Calculated properties

[MACE-MPA-0 (machine-learned potential)] VW (R-3m): formation energy per atom = 0.29 eV/atom
[MGGAC] ScNb2In3 (Cmmm): electronic density of states near the Fermi level (within about 0.2 eV) = 0.489 states/eV per atom
[AM05] HfZrN2 (Pmmn) (remark: doubtful: it includes the strain energy of another functional's geometry): formation energy per atom = -1.85 eV/atom
[RPA@r2SCAN] Ta2Si (I4/mcm): formation energy per atom = -0.56 eV/atom; vs experimental value: formation enthalpy = -127 kJ/mol (298 K)
[PBEsol] PtCo2Pd (P3m1) (remark: without LO-TO splitting): maximum zone-center phonon frequency (no LO-TO splitting) = 301 cm-1
[PBEsol] Ba3Y2MoO9 (P-3m1): formation energy per atom = -2.99 eV/atom
[PET-OMat-S (machine-learned potential)] Co3GeSi (Cmcm), ε_biax = -1.6% in the (001) plane: elastic strain energy = 5.787 meV atom⁻¹, average of the two in-plane principal stresses (tension taken as positive) = -4.934 GPa
[r²SCAN] Hf5ZrZn2O2 (Amm2): largest Zr–ligand distance in the first coordination shell = 2.289 Å
[PBEsol] NbTaV2C4 (C2/m): electronic density of states near the Fermi level (within about 0.2 eV) = 0.421 states/eV per atom
[PET-OMat-S (machine-learned potential)] MnFe2Pb3 (Cmmm) (remark: without LO-TO splitting): maximum zone-center phonon frequency (no LO-TO splitting) = 202 cm-1
[LDA] Ba2Bi2O5 (P21/c), uniaxial strain ε = -0.75% along [010]: average electron effective mass = 0.59 m_0
[HSE06] BaMn2F6 (P-31m): formation energy per atom = -3.31 eV/atom
[r²SCAN] Pt3Ni2CuAl6 (Cmmm): a = 5.784 Å, unit-cell parameter b = 17.47 Å, unit-cell parameter c = 3.175 Å, mass density = 9.607 g/cm³, average nearest-neighbor distance ⟨d_NN⟩ = 2.580 Å
[r2SCAN+D3(BJ)] HfTi4S10 (P-3m1), ε_biax = -1.5% in the (0001) plane: cell volume per atom = 19.2 Å3/atom
[PET-OMat-S (machine-learned potential)] TiRu4In (F-43m): longitudinal sound speed in the polycrystalline material = 5.205 km s⁻¹, polycrystalline transverse sound velocity = 2.111 km s⁻¹, θ_D from elastic constants = 283.1 K
[PBEsol] NaHg2GaS4 (Ama2): formation energy per atom = -0.52 eV/atom
[PBEsol] Na2FeC5N6H4O3 (Pnnm), ε_biax = -2% in the (001) plane: average electron effective mass = 9.14 m_0
[SCAN+rVV10] Sn3Cd4S3Se4 (R3m): theoretical E_gap = 0.00 eV
[HSE06+D3] C6H6N2O4S (Cc): d_min(O–first shell) = 1.223 Å, largest O–ligand distance in the first coordination shell = 1.424 Å
[PBEsol+DMFT] Ti6In2N (P-3m1), at 3 GPa: long-time d-shell moment in the paramagnet (maximum over sites) = 0.286 Bohr magnetons, largest equal-time local magnetic moment of any d shell = 1.653 Bohr magnetons, quasi-particle mass in units of the bare band mass = 1.368
[r²SCAN] YSeCl (Pmmn) (remark: doubtful): m_h* (harmonic average over directions) = 0.726 m_0
[CHGNet 0.3.0+D3(BJ) (machine-learned potential)] β-O (R-3m), at 1 GPa: cell volume per atom = 17.7 Å3/atom
[HISS] Mn4FePtNi4 (P4mm), +0.8% biaxial strain in the (001) plane: theoretical E_gap = 0.00 eV
[MVS] Ca5P8 (C2/m), ε_biax = +1% in the (001) plane: average electron effective mass = 0.50 m_0
[r2SCAN+rVV10] YLu5Ru4Ni2 (I4/mmm): electronic density of states near the Fermi level (within about 0.4 eV) = 0.483 states/eV per atom
[EAM (force field)] Ti2CuAl2 (R3m): bulk elastic modulus = 85 GPa
[HSE06] SrCu2SiS4 (P-42c), at 4.5 GPa: a = 5.332 Å, unit-cell parameter c = 11.37 Å, mass density = 3.812 g/cm³, average nearest-neighbor distance ⟨d_NN⟩ = 2.253 Å, d_min(Sr–first shell) = 2.745 Å, largest Sr–ligand distance in the first coordination shell = 2.745 Å; vs experimental value: SrCu2SiS4 (trigonal) at ambient pressure: density = 3.825 g/cm³ (from X-ray cell)
[LDA] Sc5Pt4Hg (P4/mmm): electronic density of states near the Fermi level (within about 0.2 eV) = 0.678 states/eV per atom
[rMS-RPBEl] SrAg4Zn (P-6m2), +2% biaxial strain in the (0001) plane (remark: doubtful): electronic density of states near the Fermi level (within about 0.2 eV) = 0.434 states/eV per atom
[rVV10] C4H9Sb7 (P21/m) (remark: doubtful: the cells may differ in a second way, such as a distortion that only some of them made, so their differences needn't come from the stated change): electronic density of states near the Fermi level (within about 0.4 eV) = 0.156 states/eV per atom
[LDA] AgPdSn (F-43m), at the lattice parameters of AgAuSn: C44 = 12.44 GPa, Poisson's ratio (Hill) = 0.427, longitudinal sound speed in the polycrystalline material = 3.216 km s⁻¹, polycrystalline transverse sound velocity = 1.149 km s⁻¹, θ_D from elastic constants = 140.1 K
[r²SCAN] CaCePd2As2 (Pmma), uniaxial ε_[001] = -2.4%, ε_⊥ = 0: total magnetic moment per atom = 0.11 μ_B/atom